DFT results

- baddeleyite-type hafnium oxide, ruthenium-for-hafnium substitution, charge -3, spin 1/2, about C1 symmetry, nucleus: O with 3 Hf at 2.04 to 2.20 Å and 1 Ru at 2.06 Å, 2.06 Å from the atom with the most spin: r2SCAN on HSE06 geometries (remark: this charge is never the stable one) quadrupole coupling eQVzz/h of ¹⁷O -1.52 MHz, net spin on the atom (in its Voronoi cell) 0.004 electrons
- alpha-quartz silica, interstitial fluorine, charge 0, spin 1/2, about C1 symmetry, nucleus: O with 2 Si at 1.61 to 1.62 Å, 2.21 Å from the atom with the most spin: r2SCAN on HSE06 geometries quadrupole coupling eQVzz/h of ¹⁷O -4.77 MHz, net spin on the atom (in its Voronoi cell) 0.159 electrons